Formula	System	Method	Remark	Result
amorphous Ga-Zn oxide (Ga:Zn = 5:1)	Ga atom (neighbours O at 1.80, 1.86 and 1.91 Å; H at 1.66 Å; nearest metal Ga at 2.95 Å; 1.6 Å from the defect) at an O vacancy holding one H (charge +1; as H on metal; the missing O was bonded to 3 Ga; nearest metals Ga at 1.6 Å, Ga at 1.9 Å, Ga at 3.0 Å, Ga at 3.2 Å and Ga at 3.6 Å)	r²SCAN	not checked against measurements; a learned potential made the glass; includes a lasting rearrangement of the glass; without the cell's charged background, about 0.2 eV higher per unit of positive charge; with the core hole its sign may differ	ΔEB(Ga 1s, initial state) with respect to the pristine-film Ga average 0.73 eV; Ga 1s binding energy shift in the initial-state approximation, relative to the same atom without the defect 0.52 eV
amorphous indium gallium zinc oxide with an atomic ratio of In:Ga:Zn = 2:3:1	Ga atom (bonded to 4 O; 2.97 Å from the defect) at interstitial H (charge -1; as H on metal; nearest metals In at 1.9 Å, In at 1.9 Å, In at 2.8 Å, Ga at 3.0 Å and Ga at 3.1 Å)	r²SCAN	not checked against measurements; a learned potential made the glass; usually not the lowest form at this charge; includes a lasting rearrangement of the glass; without the cell's charged background, about 0.2 eV higher per unit of positive charge; with the core hole its sign may differ	ΔEB(Ga 1s, initial state) with respect to the pristine-film Ga average 0.01 eV; Ga 1s binding energy shift in the initial-state approximation, relative to the same atom without the defect 0.02 eV
In-Ga-O in the amorphous phase (In:Ga at. ratio 1:2)	Ga atom (neighbours O at 1.83, 1.83, 1.87, 1.97 and 2.32 Å; nearest metal Ga at 2.93 Å), undefected host, quenched structure no. 6	r²SCAN	not checked against measurements; a learned potential made the glass	ΔEB(Ga 1s, initial state) with respect to the pristine-film Ga average 0.11 eV
amorphous In-Ga-Zn oxide (In:Ga:Zn = 3:2:1)	Ga atom (bonded to 5 O; 3.24 Å from the defect) at interstitial H (charge +1; as a hydroxyl; nearest metals Ga at 2.4 Å, Ga at 2.6 Å, Ga at 2.6 Å, In at 2.6 Å and In at 2.9 Å)	r²SCAN	not checked against measurements; a learned potential made the glass; without the cell's charged background, about 0.2 eV higher per unit of positive charge; with the core hole its sign may differ	ΔEB(Ga 1s, initial state) with respect to the pristine-film Ga average 0.17 eV; Ga 1s binding energy shift in the initial-state approximation, relative to the same atom without the defect 0.15 eV